DFT results

Q: What does transition-state theory on HSE06-D3(BJ)//r²SCAN+rVV10 give for the etch step (*Si)SiHF2 + H2O(g) → *SiH + SiHF2(OH)(g) (H2O breaking the last Si-Si back bond) on Si(111) surface with each topmost Si atom bonded to one H atom (1.15 nm² cell) (remark: r2SCAN+rVV10 missed its lab check on barriers)?
A: The log10 of the reaction rate per free site in s⁻¹ from the gas phase at 1 Torr and 25 °C is -16.0, the log10 of the reaction rate per free site in s⁻¹ from the gas phase at 1 Torr and 250 °C is -8.2, the log10 of the reaction rate per free site in s⁻¹ from the gas phase at 1 Torr and 600 °C is -3.9, the log₁₀ of the surface reaction rate constant k (s⁻¹) from the adsorbed state at 25 °C is -9.9 and the log₁₀ of the surface reaction rate constant k (s⁻¹) from the adsorbed state at 250 °C is -1.1.